Compound; System; Theory; Sb-As distance at the transition state (a bond that the reaction forms) [Å]; C-As distance at the transition state (a bond that the reaction forms) [Å]; Sb-C distance at the transition state (a bond that the reaction breaks) [Å]; Lower bound on the transition state's imaginary frequency [cm-1]
InAs (111)B (clean, 2x2 reconstruction); reaction Sb(CH3)3(g) → Sb(CH3)2* + CH3* (dissociative adsorption) at two atoms of one trimer (bare As and bare As), surface supercell of 1.92 nm²; r2SCAN+rVV10; 3.84; 2.90; 3.70; 69